DFT results

| compound | case | theory | remark | result |
|---|---|---|---|---|
| amorphous MoO<sub>3</sub> with 4.1 OH/nm² (model of the native oxide on Mo) | reaction C6H11O* + H2 → C6H12O + H* at a full inhibitor layer of 3-hexyne (bound by hexyne + H* → C6H11*; 2.7 per nm²), surface cell area 1.46 nm², p = 10 Pa | transition-state theory on r2SCAN+rVV10 | this method missed its lab check on layers' densities and losses; one patch of a glass that a learned potential made; the loss may only thin the layer; with estimated vibrations | log10 of the site-normalized net reaction rate in s⁻¹ at 150 °C, with competing channels neglected -22.1; log10 of the site-normalized net reaction rate in s⁻¹ at 250 °C, with competing channels neglected -17.2; log10 of the site-normalized net reaction rate in s⁻¹ at 350 °C, with competing channels neglected -13.9; log10 of the site-normalized net reaction rate in s⁻¹ at 450 °C, with competing channels neglected -11.5 |
| clean Ir(111) | reaction MoCl5 → MoCl4* + Cl* at a full inhibitor layer of aniline (bound by aniline → aniline*; 1.3 per nm²), less one molecule per cell,, surface cell area 1.59 nm², p = 10 Pa | transition-state theory on rev-vdW-DF2//r2SCAN+rVV10 | not checked against measurements; the product can fall back, so it assumes a further step that takes 1 s; with estimated vibrations | log10 of the site-normalized net reaction rate in s⁻¹ at 250 °C, with competing channels neglected -0.3; log10 of the site-normalized net reaction rate in s⁻¹ at 400 °C, with competing channels neglected 0.0; log10 of the site-normalized net reaction rate in s⁻¹ at 550 °C, with competing channels neglected 0.1 |
| bare Cu(111) | reaction Ru(chd)(CO)3 → Ru(chd)(CO)2* + CO* (Ru(chd)(CO)3 = tricarbonyl(1,3-cyclohexadiene)ruthenium) at a full inhibitor layer of 3-hexyne (bound by hexyne → C6H9* + ½ H2; 2.7 per nm²), less one molecule per cell,, 1.48 nm² cell, gas at 10 Pa | transition-state theory on r2SCAN+rVV10 | not checked against measurements; the inhibitors move aside, over an unknown barrier; the product can fall back, so it assumes a further step that takes 1 s; with estimated vibrations | log10 of the site-normalized net reaction rate in s⁻¹ at 150 °C, with competing channels neglected 0.8; log10 of the site-normalized net reaction rate in s⁻¹ at 250 °C, with competing channels neglected -2.1; log10 of the site-normalized net reaction rate in s⁻¹ at 350 °C, with competing channels neglected -4.0 |
| clean W(110) | reaction HfCp(NMe2)3 → Hf(C5H5)(NMe2)2* + NMe2* (HfCp(NMe2)3 = (cyclopentadienyl)tris(dimethylamido)hafnium) at a full inhibitor layer of 1-octanethiol (bound by OctSH → C8H17S* + ½ H2; 6.1 per nm²), surface cell area 1.48 nm², p = 10 Pa | transition-state theory on r2SCAN+rVV10 | not checked against measurements; a structure isn't fully relaxed; a surface atom is drawn up, over an unknown barrier; from a constrained structure, not a true saddle; the final products' energy is unknown; with estimated vibrations | log10 of the site-normalized net reaction rate in s⁻¹ at 150 °C, with competing channels neglected -137.5; log10 of the site-normalized net reaction rate in s⁻¹ at 250 °C, with competing channels neglected -112.6; log10 of the site-normalized net reaction rate in s⁻¹ at 350 °C, with competing channels neglected -95.7 |